DFT results

When a (001)-oriented surface of Fe3Co3Ge2 (Pmmm) is calculated with r2SCAN, the surface energy γ is 1.74 J/m2.